Simulation summary

1. diamond cubic Si (Fd-3m), interstitial Ta, charge +2, spin 3/2, about Td symmetry, nucleus: Si with 4 Si at 2.35 to 2.36 Å, 4.54 Å from the atom with the most spin, mean of 12 alike: r2SCAN on HSE06 geometries (remark: sensitive to the k-mesh; the isotropic part lacks core polarization) ²⁹Si isotropic hyperfine coupling constant -2.43 MHz, anisotropic ²⁹Si hyperfine constant b (A∥ = a + 2b) 0.17 MHz